Simulation summary

formula	symmetry	case	method	remark	result
hafnium nickel antimonide (Hf6NiSb2)	P-62m	(11-20) surface plane	the study of adsorption in HSE06 (starting from r²SCAN's structures)	-	ΔE_H* (HSE06) -1.392 eV
trigonal GST-147	-	(0001) surface plane	the study of adsorption in HSE06 (starting from r²SCAN+rVV10's structures)	at this coverage	ΔE_H* (HSE06) 0.65 eV
Hf2Ta2Al3	P6/mmm	(0001) surface	the study of adsorption in HSE06 (starting from r²SCAN's structures)	-	ΔE_H* (HSE06) -1.13 eV
lithium hafnium nitride (LiHf3N4)	I4/mmm	(100) surface plane	the study of adsorption in HSE06 (starting from r²SCAN's structures)	-	ΔE_H* (HSE06) -0.032 eV
Cu-Au compound Cu3Au2	P4/m	(121) surface plane	the study of adsorption in HSE06 (starting from r²SCAN's structures)	-	ΔE_H* (HSE06) -0.19 eV; ΔE_S* (HSE06) -0.90 eV; ΔΔE_ads(H − S) from HSE06 hybrid DFT 0.71 eV
cadmium beryllium telluride (Cd4BeTe5)	I-4	(210) surface plane	the study of adsorption in HSE06 (starting from r²SCAN+rVV10's structures)	-	ΔE_H* (HSE06) 1.48 eV
wurtzite lithium bromide	P6_3mc	(10-10) surface plane	the study of adsorption in HSE06 (starting from r²SCAN's structures)	-	ΔE_H* (HSE06) 2.28 eV
Ga4GeSb2Te	I-42m	(102) surface plane	the study of adsorption in HSE06 (starting from r²SCAN's structures)	at this coverage	ΔE_H* (HSE06) 0.15 eV
La2Pd4Cu3	Cmce	(041) surface	the study of adsorption in HSE06 (starting from r²SCAN's structures)	-	ΔE_H* (HSE06) -0.62 eV; ΔE_ads(CO) at the HSE06 level -1.296 eV; atomic hydrogen adsorption energy minus CO adsorption energy with the HSE06 hybrid functional 0.68 eV
strontium palladium antimonide (Sr2Pd3Sb3)	Immm	(001) surface plane	the study of adsorption in HSE06 (starting from r²SCAN's structures)	on one of two sides that nearly tie	ΔE_H* (HSE06) 0.239 eV; atomic hydrogen adsorption energy minus CO adsorption energy with the HSE06 hybrid functional 0.61 eV
CuBeGaTe3	Cm	(010) surface, slab: large	the study of adsorption in HSE06 (starting from r²SCAN's structures)	at this coverage	ΔE_H* (HSE06) 0.75 eV
A15 Nb3Te	-	(110) surface plane	the study of adsorption in HSE06 (starting from r²SCAN's structures)	-	ΔE_H* (HSE06) -0.81 eV; ΔE_N* (HSE06) -2.01 eV; ΔΔE_ads(H − N) from HSE06 hybrid DFT 1.20 eV
Ti9C2O4	P-3c1	(10-10) surface	the study of adsorption in HSE06 (starting from r²SCAN's structures)	-	ΔE_H* (HSE06) -1.146 eV
BiCuP2Te6	R-3	(0001) surface	the study of adsorption in HSE06 (starting from r²SCAN+rVV10's structures)	at this coverage	ΔE_H* (HSE06) 0.72 eV
calcium gallium phosphide (CaGa2P2)	P6_3/mmc	(11-20) surface plane, slab: large	the study of adsorption in HSE06 (starting from r²SCAN+rVV10's structures)	at this coverage	ΔE_H* (HSE06) -0.28 eV
anhydrite II (calcium sulfate)	-	(100) surface plane	the study of adsorption in HSE06 (starting from r²SCAN+rVV10's structures)	-	ΔE_H* (HSE06) 2.26 eV